Task: estimate the PBEsol result for HfSi2GeSe8 in Cmm2, orthorhombic (remark: without LO-TO splitting).
Answer: ω_max(Γ) 316 cm⁻¹

Q: What does r2SCAN give for K3PSe3S in Cm, monoclinic?
A: The average electron effective mass is 1.59 m_e.